{"formula": "Ga2NAs", "sg": "No. 31", "case": "(100) slab, 3.6 Å film", "xc": "PBEsol", "EA [eV]": 3.6}